Computed values

formula, symmetry, case, functional, remark, result
amorphous Al2O3 with 7.2×10¹⁴ OH/cm², -, "reaction [C6H6N]* + MoCp2H2 → H* + [C6H6N]MoH(C5H5)2 (MoCp2H2 = bis(cyclopentadienyl)dihydridomolybdenum) at a full inhibitor layer of aniline (bound by aniline + OH* → C6H6N* + H2O; 4.5 per nm²), less one molecule per cell,, 1.11 nm² surface unit cell, gas-phase pressure of 10 Pa", transition-state theory on rev-vdW-DF2//r2SCAN+rVV10, "not checked against measurements; from a constrained structure, not a true saddle; one patch of a glass that a learned potential made; the slab has a lower form; with estimated vibrations", "log10 of the net rate per site in s⁻¹, ignoring competing reactions (150 °C) -29.3; log10 of the net rate per site in s⁻¹, ignoring competing reactions (250 °C) -23.9; log10 of the net rate per site in s⁻¹, ignoring competing reactions (350 °C) -20.2"
monoclinic HfO2, P21/c, "As on Hf's site, net spin 0 μB at charge -3 and 1 μB at charge -4", r²SCAN, one charge is never the lowest (negative U); the same atoms are lower as another defect; a lower electronic state was found; it has rearranged away from the named sites; one charge would lose its carrier to a band; from an extrapolated curve; such values missed their lab check, "relaxation energy (charge -4, from the geometry of charge -3) 3.01 eV"
"Al(CH3CH(CH2)CH3)3 → Al(CH3CH(CH2)CH3)2 + CH3CH(CH2)CH3 (all species adsorbed, NiAl(110), Al/Ni termination)", -, -, rev-vdW-DF2, -, Al-C distance in the transition state (breaking bond) 2.82 Å; magnitude of the transition state's imaginary frequency (rigid slab) 29 cm-1; net Bader charge on the adsorbate in the transition state 0.06 e; zero-point correction to the forward barrier -0.02 eV
gaseous Rh(Me-amd)(cod), -, "name: (1,5-cyclooctadiene)(N,N'-dimethylacetamidinato)rhodium", r2SCAN-D4//ωB97X-D3(BJ), not checked against measurements, vertical ionization energy 6.64 eV; adiabatic ionization energy 6.29 eV
hcp Ru(0001) / D513 Ni2Al3(11-20) junction, -, "layers listed bottom to top, 11:2 commensurate supercell, up to 2.3% strain, close-packed directions misaligned by 2° between successive crystals", r²SCAN, an idealized interface, net Bader charge per area of the lower Ru -5.7 e/nm²; net Bader charge per area of the upper Ni2Al3 5.7 e/nm²
amorphous In-Ga-Zn oxide (In:Ga:Zn = 2:1:1), -, "O atom (bonded to 3 In; 3.95 Å from the defect) at an O vacancy holding one H (charge +1; as H on metal; the missing O was bonded to 4 In; nearest metals In at 2.0 Å, In at 2.3 Å, In at 2.5 Å, In at 2.7 Å and In at 3.6 Å)", HSE06 on r2SCAN geometries, such values missed their lab check; a learned potential made the glass, quadrupole coupling C_Q of ¹⁷O -5.43 MHz
COOH* dissociation to CO* + OH* on NiSi2(111)-Si, -, -, harmonic transition-state theory on RPBE//rev-vdW-DF2, -, "log10 of the forward rate constant in s⁻¹ (200 °C) 5.0; log10 of the forward rate constant in s⁻¹ (300 °C) 6.4; log10 of the forward rate constant in s⁻¹ (400 °C) 7.3; log10 of the backward rate constant in s⁻¹ (300 °C, per site at unit coverages) 1.5"
the gas-phase reaction Hf(OMe)4(SMe2) → Hf(OMe)4 + Me2S, -, -, a collision-limit estimate on r2SCAN-D4//PBE0-D3(BJ), not checked against measurements, log10 of an upper bound on the high-pressure rate constant in s⁻¹ (200 °C) 12.9
single gas-phase pair of neutral S and Ag atoms, -, "energies in the center-of-mass system, collision at zero impact parameter, lowest state found", scalar-relativistic ωB97M-V, not checked against measurements, distance of closest approach (at 1000 eV) 0.556 Å; distance of closest approach (at 3000 eV) 0.3795 Å
"AlN(0001) with OH and H2O coadsorbed on first-layer Al at fractional coverages of 0.75 and 0.25, respectively", -, "etch step *Al + *OH + HF(g) + H2O(g) → *Al-F + H2O(g) + H2O(g) (HF turning OH into H2O, with H2O as the proton's relay), A_cell = 1.00 nm²", r2SCAN+rVV10, "one edge is a state of the slab's back; other bonds change too; the polar slab has an unscreened field; the surface is metastable, as it has a lower form", "computed gap of the thin slab with its surface states (after the step, with any gaseous product gone) 3.40 eV"
"I-adsorbed RuAl(110) (θ = 4.0 I/nm², initially adsorbate-free surface)", -, "reaction HI(g) → I(surface) + 1/2 H2(g), 1.00 nm² slab cell", rev-vdW-DF2//r2SCAN+rVV10, r2SCAN+rVV10 missed its lab check; r2SCAN+rVV10's magnetism here may be an artefact, mean reaction energy (from zero up to this coverage) -2.15 eV
a-InGaZnO (In:Ga:Zn = 3:1:2), -, "In atom (bonded to 6 O at 2.08 to 2.36 Å), quenched structure 5, no defects", r2SCAN with semicore states, "such values missed their lab check, which had only other elements; a learned potential made the glass", quadrupole coupling C_Q of ¹¹⁵In -172 MHz
Si dangling bond with two Si and one O back bonds near the Si(001)/SiO2 interface, -, "1.2 Å into the Si from interface 1, total charge 0, reaction: Si-H + H′2 → Si-H′ + HH′", r2SCAN + harmonic transition-state theory, one path at one site in one model; only H's modes are counted; no tunnelling; the same calculation in HSE06 missed its lab check, "kinetic isotope effect on the forward rate, hydrogen over deuterium (at 125 °C) 2.1; kinetic isotope effect on the forward rate, hydrogen over deuterium (at 400 °C) 2.1; kinetic isotope effect on the reverse rate, hydrogen over deuterium (at 125 °C) 2.7; kinetic isotope effect on the reverse rate, hydrogen over deuterium (at 400 °C) 2.2"
"indium gallium oxide (amorphous, 1 In per 2 Ga)", -, "O atom (bonded to 3 Ga; to 1 In and 2 Ga without the defect; 2.08 Å from the defect) at an O vacancy (charge +2; the missing O was bonded to 4 Ga; nearest metals Ga at 2.1 Å, Ga at 2.1 Å, Ga at 2.1 Å, Ga at 2.2 Å and Ga at 3.3 Å)", r²SCAN, "not checked against measurements; a learned potential made the glass; without the cell's charged background, about 0.2 eV higher per unit of positive charge; with the core hole its sign may differ", initial-state O 1s binding-energy shift (relative to its element's mean in the defect-free film) 0.51 eV; initial-state O 1s binding-energy shift (relative to the same atom without the defect) 0.47 eV
"SiN:H (amorphous, H content 20 at.%, model Si44N62H26)", -, "reaction Si-H + CH3OH → Si-OCH3 + H2 of one molecule with one Si-H bond, for one reaction site picked to give a low-energy transition state, where H bonded to 1 Si is displaced from Si bonded to 1 H and 3 N, breaking a 1.47 Å bond", rev-vdW-DF2 on r2SCAN+rVV10 geometries, "barely checked against measurements; the glass is a bond-switching model; probably about 0.2 eV too low, to judge by coupled cluster on molecules", transition-state energy (relative to the free gas and the empty glass) 0.99 eV; activation barrier (from the molecule's lowest state beside the bond) 1.92 eV
single gas-phase pair of neutral Cr and Hf atoms, -, "lowest electronic state found, relative to the separated-atom limit", scalar-relativistic LDA, "not checked against measurements; lacks spin-orbit coupling, which matters here", interaction energy (1 Å apart) 115.5 eV; interaction energy (1.1 Å apart) 66.94 eV; interaction energy (1.2 Å apart) 37.99 eV; interaction energy (1.3 Å apart) 20.53 eV; interaction energy (1.4 Å apart) 10.19 eV; interaction energy (1.5 Å apart) 4.149 eV